* BHoNi₂ (#181): r2SCAN+rVV10 crystal density 9.34 g/cm³, energy above the convex hull of competing phases 19 meV/atom, DOS at the Fermi level 0.29 per eV per atom
* Ge₅SbY₈ (#82): r²SCAN crystal density 5.61 g/cm³, energy above the convex hull of competing phases 19 meV/atom, crystal binding energy relative to isolated atoms 4.95 eV/atom, DOS at the Fermi level 0.57 per eV per atom